With r²SCAN, we obtain for MgZr3Pd12 (#123) a formation energy of -0.78 eV per atom.
With r²SCAN+rVV10, we obtain for CaTb2Se4 (#62) a formation energy of -2.24 eV per atom.
Calculations on BiScS3 (#11) with r²SCAN+rVV10 yield a formation energy of -1.28 eV per atom.
With HSE06, we obtain for CaAl2Se4 (Fddd) a formation energy of -1.37 eV per atom.
Calculations on Ag4Ir3W(SO4)8 (P-1) with r²SCANh yield a formation energy of -1.16 eV per atom.
Calculations on Sc8As4S3 (C2/m) with r²SCAN yield a formation energy of -1.69 eV per atom.
Calculations on Rb4Mg3F10 (#139) with r²SCAN yield a formation energy of -3.47 eV per atom.
Calculations on PbSnTe2 (#123) with r²SCAN yield a formation energy of -0.38 eV per atom.
Calculations on TmCuGa (#44) with r²SCAN yield a formation energy of -0.60 eV per atom.
Calculations on SrCu7O12 (Im-3) with r²SCAN yield a formation energy of -0.85 eV per atom.
With r²SCAN+U, we obtain for Mg2Cr3O8 (P63mc) a formation energy of -2.36 eV per atom.
With r²SCAN+rVV10, we obtain for Zr5N2 (#15) a formation energy of -1.21 eV per atom.
With r²SCAN+rVV10, we obtain for Cu2HgSiTe2Se2 (#42) a formation energy of -0.22 eV per atom.
Calculations on Ni7MnS16 (R-3) with r²SCAN yield a formation energy of -0.46 eV per atom.
With r²SCAN+rVV10, we obtain for Ca2Pt2In (#15) a formation energy of -0.97 eV per atom.
With HSE06, we obtain for Ca3Al3GeTaO12 (Ia-3) a formation energy of -2.98 eV per atom.